Computed values

Task: estimate the DFT-r2SCAN result for a (11$\bar{2}$0)-oriented surface of NiRu$_{3}$Mo$_{2}$ (P$\bar{6}$m2, hexagonal) (d$_{slab}$ = 4.1 Å) (remark: doubtful).
Answer: surface energy per unit area 2.66 J/m2